Calculated properties

| Compound | Space group | Case | Functional | Result |
|---|---|---|---|---|
| Ga3As2Sb | P21, No. 4 | In at the Ga position (site 1 of 3), 1/12 substitution | DFT (PBEsol) | unit-cell edge length a 4.120 Å; b-axis length 6.803 Å; unit cell dimension c 10.90 Å; average distance from the impurity site to the 4 nearest atoms 2.617 Å; ΔV/V (per-atom volumes) 1.869 % |
| Cd3HgTe4 | Amm2, No. 38 | - | DFT (r2SCAN) | unit-cell edge length a 4.659 Å; b-axis length 9.284 Å; unit cell dimension c 13.07 Å |